According to transition-state theory on r2SCAN+rVV10, MoO2Cl2 adsorbed on a full inhibitor layer of aniline (bound by aniline → C6H6N* + ½ H2; 3.3 per nm²) on clean ruthenium (10-10) surface (cell footprint 0.92 nm², gas pressure set to 10 Pa) (remark: not checked against measurements; r2SCAN+rVV10's magnetism here may be an artefact; the inhibitors move aside, over an unknown barrier; with estimated vibrations) has a log10 θ_mol,eq (fractional, non-reactive) at 400 °C of -5.8.

At the optB88-vdW//r2SCAN+rVV10 level, the reaction O-H* + CCTBA → O-Co2(CO)6(C6H10·H)* (CCTBA = dicobalt hexacarbonyl tert-butylacetylene) at a full inhibitor layer of (dimethylamino)trimethylsilane (bound by SiMe3(NMe2) + H* → SiC3H9* + C2H7N; 2.8 per nm²) on OH-terminated amorphous SiO2 (4.1 OH nm⁻²) (surface cell area 1.45 nm²) (remark: not checked against measurements; a structure isn't fully relaxed; from a constrained structure, not a true saddle; one patch of a glass that a learned potential made; other bonds change too; the slab has a lower form) shows an apparent barrier (transition state vs. separated reactants) of 3.32 eV, a transition-state energy relative to the adsorbed state of 4.23 eV and a ΔETS, inhibited minus uninhibited surface, each at its best site of 3.28 eV.

At the transition-state theory on rev-vdW-DF2//r2SCAN+rVV10 level, the reaction Si-H* + MoOCl4 → Si-Cl* + MoHOCl3 on Si(100) (2×1) reconstructed surface with every dimer atom capped by one H (cell footprint 1.18 nm², gas pressure set to 10 Pa) (remark: this method missed its lab check on sticking probabilities) shows a log10 of the rate constant of the reverse reaction in s⁻¹ at 250 °C of 6.4 and a log10 of the reaction probability per impingement at T = 250 °C of -5.9.

According to transition-state theory on ωB97M-V//r2SCAN+rVV10, the reaction O-H* + Ru(EtCp)2 → O-Ru(EtCp)* + EtCpH (Ru(EtCp)2 = bis(ethylcyclopentadienyl)ruthenium) at a full inhibitor layer of (dimethylamino)trimethylsilane (bound by SiMe3(NMe2) + H* → SiC3H9* + C2H7N; 3.1 per nm²) on hydroxyl-covered (-111) face of monoclinic-phase HfO2 with 2.3 singly coordinated and 2.3 bridging OH species per nm² (cell footprint 1.31 nm², gas pressure set to 10 Pa) (remark: not checked against measurements; crowded by its periodic images; from a constrained structure, not a true saddle; the final products' energy is unknown; with estimated vibrations) has a log₁₀ of the net reaction rate per surface site (s⁻¹) at 150 °C, side reactions ignored of -69.7, a log₁₀ of the net reaction rate per surface site (s⁻¹) at 250 °C, side reactions ignored of -56.6 and a log₁₀ of the net reaction rate per surface site (s⁻¹) at 350 °C, side reactions ignored of -47.7.

According to transition-state theory on r2SCAN+rVV10, trichloro(cyclopentadienyl)hafnium adsorbed on a full inhibitor layer of acetic acid (bound by AcOH → C2H3O2* + ½ H2; 6.7 per nm²) on bare Cu(111) (1.48 nm² cell, gas at 10 Pa) (remark: not checked against measurements; with estimated vibrations) has a log10 θ_mol,eq (fractional, non-reactive) at 250 °C of -10.6.

At the transition-state theory on HSE06-D3(BJ)//r2SCAN+rVV10 level, the reaction O-H* + Si3H8 → O-SiH2(SiH3)* + SiH4 on OH-terminated amorphous Al2O3 (7.2 OH nm⁻²) (cell footprint 1.11 nm², gas pressure set to 10 Pa) (remark: r2SCAN+rVV10 missed its lab check on sticking probabilities; includes a surface proton's move; one patch of a glass that a learned potential made; other bonds change too; the slab has a lower form; with estimated vibrations) shows an activation energy of the reaction from the adsorbed state, from the local Arrhenius slope at 250 °C of 0.97 eV.

At the transition-state theory on ωB97M-V//r2SCAN+rVV10 level, the reaction Mo(PhEt)(PhEt·H)* + H2 → Mo(PhEt·H)(H2)* + PhEt (with the co-reactant's H-H bond parted) on β-Si3N4(0001) with 6.0 OH and 6.0 NH per nm², carrying the product of O-H* + Mo(PhEt)2 → O-Mo(PhEt)(PhEt·H)* (1.50 nm² cell, gas at 10 Pa) (remark: not checked against measurements; a lower path may exist; from a constrained structure, not a true saddle; the products lie above the transition state; the reference surface relaxed to a lower form; the slab has a lower form; the surface rearranged as it relaxed; with estimated vibrations) shows a log10 of the forward rate constant from the adsorbed state (s⁻¹) at 250 °C of 0.4.

At the r2SCAN+rVV10 level, H2 adsorbed on a full inhibitor layer of 1-hexyne (bound by BuCCH → C6H9* + ½ H2; 5.6 per nm²) on pristine TiN(100) (surface cell area 1.78 nm²) shows a closest approach of the molecule's H to any surface Ti atom of 2.16 Å, a Δd/d0 of the molecule's most elongated H-H bond upon adsorption of 3 % and a total Bader charge of the adsorbed molecule of -0.01 e.

According to ωB97M-V//r2SCAN+rVV10, the reaction HfCl4 → HfCl3* + Cl* at a full inhibitor layer of (dimethylamino)trimethylsilane (bound by SiMe3(NMe2) + H* → SiC3H9* + C2H7N; 2.8 per nm²) on wurtzite-phase ZnO(0001) hydroxylated to a coverage of 5.6 bridge-bonded OH per nm² (surface cell area 1.44 nm²) (remark: not checked against measurements; the polar slab has an unscreened field) has an apparent barrier (transition state vs. separated reactants) of 0.50 eV and a transition-state energy relative to the adsorbed state of 0.87 eV.

At the rev-vdW-DF2//r2SCAN+rVV10 level, the reaction SiH2I2 → SiH2I* + I* at a full inhibitor layer of aniline (bound by aniline → C6H6N* + ½ H2; 2.7 per nm²), less one molecule per cell, on bare W(110) (1.48 nm² cell) (remark: not checked against measurements; its electronic state is in doubt) shows an energy change of reaction from isolated reactants to adsorbed products of -4.15 eV.

According to RPBE//r2SCAN+rVV10, the reaction C3H9OSi* + H2O → C3H10OSi + OH* at a full inhibitor layer of (dimethylamino)trimethylsilane (bound by SiMe3(NMe2) + H* → SiC3H9* + C2H7N; 2.5 per nm²) on non-crystalline RuO2 skin on Ru(0001) carrying 3.8 OH groups per nm² (native oxide of ruthenium, modelled) (surface cell area 1.57 nm²) (remark: r2SCAN+rVV10 missed its lab check on layers' densities and losses; its electronic state is in doubt; one patch of a glass that a learned potential made) has an overall reaction energy, separated reactants to separated products of -0.67 eV.

According to r2SCAN+rVV10, the reaction Mo(PhEt)(PhEt·H)* + H2 → MoH(PhEt)(PhEt·H)* + H* (with that H on an atom that held the fragment) on O-Mo(PhEt)(PhEt·H)*-modified a-Ta2O5 (4.7 OH per square nanometre), the chemisorbed product of O-H* + Mo(PhEt)2 → O-Mo(PhEt)(PhEt·H)* (surface cell area 1.27 nm²) (remark: one patch of a glass that a learned potential made; the precursor's own reaction is doubtful; the reference surface isn't in its lowest form; the slab has a lower form; the surface rearranged as it relaxed) has a dTS(H–O) of the bond formed in the reaction of 1.15 Å, a dTS(Mo–H) of the bond formed in the reaction of 1.77 Å, a transition-state distance of the cleaved H-H bond of 1.14 Å and a lower bound for the imaginary normal-mode frequency of the first-order saddle point of 760 cm^-1.

According to rev-vdW-DF2//r2SCAN+rVV10, the reaction C4H10O3P* + H2O → BuPO3H2 + OH* at a full inhibitor layer of butylphosphonic acid (bound by BuPO3H2 + OH* → PC4H10O3* + H2O; 1.4 per nm²) on a-WO3 with 4.1 OH/nm² (W native oxide model) (surface cell area 1.46 nm²) (remark: r2SCAN+rVV10 missed its lab check on layers' densities and losses; one patch of a glass that a learned potential made) has an energy change of reaction from isolated reactants to adsorbed products of -0.05 eV, an overall reaction energy, separated reactants to separated products of 1.16 eV and a desorption energy of the gaseous by-product of 1.21 eV.

At the HSE06-D3(BJ)//r2SCAN+rVV10 level, the reaction O-H* + HfCl4 → O-HfCl3* + HCl at a full inhibitor layer of 3-hexyne (bound by hexyne + H* → C6H11*; 2.8 per nm²) on Cu2O(100) with 5.6 bridging OH per nm² (a model of copper's native oxide) (1.43 nm² cell) (remark: not checked against measurements; a higher saddle may lie on the way; an unconfirmed saddle) shows an apparent barrier (transition state vs. separated reactants) of -0.46 eV, a transition-state energy relative to the adsorbed state of 0.93 eV and a ΔETS, inhibited minus uninhibited surface, each at its best site of 0.46 eV.

According to transition-state theory on r2SCAN+rVV10, tetrakis(dimethylamido)hafnium adsorbed on a full inhibitor layer of aniline (bound by aniline → C6H6N* + ½ H2; 3.9 per nm²) on clean c-TaN(100), distorted (cell footprint 1.54 nm², gas pressure set to 10 Pa) (remark: not checked against measurements; its electronic state is in doubt; the ideal slab's distortion is peculiar to this cell; with estimated vibrations) has a log10 θ_mol,eq (fractional, non-reactive) at 250 °C of -8.2.

At the r2SCAN+rVV10 level, the reaction MoF6 → MoF6* (in which the surface's Si-Ge bond parts) on Si0.5Ge0.5(100), with OH on each dimer's Si and H on its Ge, on alternate sides of the row (1.22 nm² cell) (remark: not checked against measurements; one random arrangement of the alloy; other bonds change too; the path was followed in a higher electronic state) shows an energy change of reaction from isolated reactants to adsorbed products of -2.17 eV.

At the transition-state theory on r2SCAN+rVV10 level, tetrakis(dimethylamido)hafnium adsorbed on bare β-Mo2N(001) (1.44 nm² cell, gas at 10 Pa) (remark: not checked against measurements; r2SCAN+rVV10's magnetism here may be an artefact; the slab has a lower form) shows a log10 θ_mol,eq (fractional, non-reactive) at 250 °C of 0.0.

At the transition-state theory on r2SCAN+rVV10 level, (cyclopentadienyl)tris(dimethylamido)hafnium adsorbed on H-terminated 4H-SiC(0001) (one H per surface Si atom) (surface cell area 0.98 nm²) (remark: not checked against measurements; on the hexagonally stacked one of this polytype's two terraces) shows a lg(k_des/s⁻¹), molecular desorption, T = 150 °C of 12.7.

At the transition-state theory on rev-vdW-DF2//r2SCAN+rVV10 level, the reaction [C3H4F3S]* + MoCl5 → Cl* + [C3H4F3S]MoCl4 at a full inhibitor layer of CF3C2H4SH (bound by CF3C2H4SH → C3H4SF3* + ½ H2; 5.9 per nm²) on clean molybdenum (110) surface (cell footprint 1.54 nm², gas pressure set to 10 Pa) (remark: not checked against measurements; a structure isn't fully relaxed; from a constrained structure, not a true saddle; the top may be a constrained point on the way into the layer; with estimated vibrations) shows an activation energy of the reaction from the adsorbed state, from the local Arrhenius slope at 400 °C of 5.34 eV, a log10 of the forward rate constant from the adsorbed state (s⁻¹) at 400 °C of -27.6 and a log10 of the reaction probability per impingement at T = 400 °C of -42.7.

At the optB88-vdW//r2SCAN+rVV10 level, the reaction Ru(EtCp)(dmpd) → Ru(EtCp)* + dmpd* (Ru(EtCp)(dmpd) = (2,4-dimethylpentadienyl)(ethylcyclopentadienyl)ruthenium) on clean platinum (111) surface (surface cell area 1.07 nm²) (remark: r2SCAN+rVV10 missed its lab check on barriers; a higher saddle may lie on the way; crowded by its periodic images; its electronic state is in doubt; the adsorbed molecule has a nearly broken bond; the saddle may be that of another motion) shows a transition-state energy relative to the adsorbed state of 1.16 eV.

According to transition-state theory on optB88-vdW//r2SCAN+rVV10 (no better than guessing on published processes), the initial uptake of (2,4-dimethylpentadienyl)(ethylcyclopentadienyl)ruthenium with no inhibitor on bare Pt(111) versus amorphous SiO2 with 4.1 OH per nm² (precursor at 10 Pa) (remark: r2SCAN+rVV10 missed its lab check on sticking probabilities; first steps on ideal surfaces, not a film's selectivity; one patch of a glass that a learned potential made; the slab has a lower form; this approach missed its lab check on selectivity; uptake on Pt(111) may be too high; uptake on SiO2 is rough) has a log10 of the relative uptake rate on Pt(111) versus SiO2 at 250 °C of 4.3 and a log10 of the relative uptake rate on Pt(111) versus SiO2 at 350 °C of 3.4.

At the r2SCAN+rVV10 level, the reaction O-H* + Ru(EtCp)2 → O-Ru(EtCp)* + EtCpH (Ru(EtCp)2 = bis(ethylcyclopentadienyl)ruthenium) at a full inhibitor layer of bis(dimethylamino)dimethylsilane (bound by SiMe2(NMe2)2 + H* → SiC4H12N* + C2H7N; 2.0 per nm²) on amorphous MoO3 with 4.1 OH per nm² (a model of molybdenum's native oxide) (1.46 nm² cell) (remark: not checked against measurements; a structure isn't fully relaxed; one patch of a glass that a learned potential made) shows an overall reaction energy, separated reactants to separated products of 0.95 eV.

According to transition-state theory on r2SCAN+rVV10, the reaction Ru(EtCp)2 → C14H17Ru* + H* (by C-H scission; Ru(EtCp)2 = bis(ethylcyclopentadienyl)ruthenium) at a full inhibitor layer of butanethiol (bound by BuSH → C4H9S* + H*; 2.5 per nm²) on bare TiC(100) (1.21 nm² cell, gas at 10 Pa) (remark: not checked against measurements; an unconfirmed saddle; the product can fall back, so it assumes a further step that takes 1 s; with estimated vibrations) has a log₁₀ of the net reaction rate per surface site (s⁻¹) at 150 °C, side reactions ignored of -24.2, a log₁₀ of the net reaction rate per surface site (s⁻¹) at 250 °C, side reactions ignored of -22.2 and a log₁₀ of the net reaction rate per surface site (s⁻¹) at 350 °C, side reactions ignored of -20.9.